Calculated properties

Cl4Cs4SeSn (P-1, no. 2)
functional: r²SCAN+rVV10
magnetization M: 0.00 μ_B/atom

K2NaFe3Se4 (C2)
functional: DFT (r2SCAN)
mass density: 4.06 g/cm3
cohesive energy: 3.47 eV/atom